Simulation summary

1. cluster of 3 palladium atoms on an octahedrally coordinated (1T) SnS2 monolayer, energetically preferred flat adsorption geometry: r2SCAN+rVV10 smallest Pd-Pd separation within the cluster 2.73 Å, shortest bond length to surface S 2.38 Å, overall charge state of the cluster from Bader charge analysis 0.24 e, net Hirshfeld spin moment of the cluster 0.0 Bohr magnetons, adhesion energy of the cluster to the support, without cluster relaxation energy (positive = attractive) 6.16 eV
2. palladium cluster (n = 5) on a bare ZrN(100) substrate, energetically preferred flat adsorption geometry: r2SCAN+rVV10 smallest Pd-Pd separation within the cluster 2.68 Å, shortest bond length to surface N 2.13 Å, overall charge state of the cluster from Bader charge analysis -2.25 e, net Hirshfeld spin moment of the cluster 0.0 Bohr magnetons, adhesion energy of the cluster to the support, without cluster relaxation energy (positive = attractive) 11.55 eV
3. palladium cluster containing 4 atoms, supported on iridium(111), most stable three-dimensional or standing geometry: r2SCAN+rVV10 smallest Pd-Pd separation within the cluster 2.59 Å, shortest bond length to surface Ir 2.61 Å, overall charge state of the cluster from Bader charge analysis 0.04 e, net Hirshfeld spin moment of the cluster 0.0 Bohr magnetons, adhesion energy of the cluster to the support, without cluster relaxation energy (positive = attractive) 8.11 eV
4. a 5-atom Pd cluster on β-Si3N4(10-10) with 4.5 NH2 and 4.5 NH per nm², lowest flat-lying form: r2SCAN+rVV10 (remark: the flat form isn't level) smallest Pd-Pd separation within the cluster 2.52 Å, shortest bond length to surface N 2.18 Å, overall charge state of the cluster from Bader charge analysis -0.34 e, net Hirshfeld spin moment of the cluster 1.8 Bohr magnetons, adhesion energy of the cluster to the support, without cluster relaxation energy (positive = attractive) 4.21 eV